Simulation summary

[HSE06 hybrid DFT] NiOs15As32 (C2/m, #12): calculated energy band gap = 1.2 eV